- gas-phase dissociation WO2Et2 → WO2Et + C2H5: CCSD(T)//ωB97X-D3(BJ) (remark: not checked against measurements) bond dissociation energy (BDE) at 0 K 3.21 eV
- the gas-phase dissociation Co(CO)2(NO)(NH3) → Co(CO)2(NH3) + NO: CCSD(T)//ωB97X-D3(BJ) (remark: not checked against measurements; some of this molecule's thresholds have a large triples correction; spin-contaminated) bond dissociation energy (BDE) at 0 K 2.22 eV
- gas-phase dissociation Zr(OMe)4(PH3) → Zr(OMe)3(PH3) + OCH3: B2GP-PLYP-D3(BJ)//ωB97X-D3(BJ) (remark: not checked against measurements) bond dissociation energy (BDE) at 0 K 4.85 eV
- gas-phase dissociation SeMePh → SeMe + Ph: B2GP-PLYP-D3(BJ)//ωB97X-D3(BJ) (remark: not checked against measurements) bond dissociation energy (BDE) at 0 K 3.18 eV
- gas-phase dissociation CrO2(OH)(OtBu) → CrO(OH)(OtBu) + O: r2SCAN-D4//ωB97X-D3(BJ) (remark: not checked against measurements; the double hybrid and the other functionals disagree) bond dissociation energy (BDE) at 0 K 5.23 eV